First-principles data

clean NiAl(110), C atom (bonded to 3 H and N; C-N 1.45 Å; one of 2 alike) of intact adsorbed Ti(NMe2)4, 1.08 nm⁻² coverage by RPBE ΔSCF on r2SCAN+rVV10 geometries (remark: its lab check passed, but had no case like this; the hole is probably overscreened in this small cell; a charge-transfer final state, so the main line may lie higher) → C 1s core-level binding energy (CLBE, Fermi-level reference, aligned to one measured peak) 286.37 eV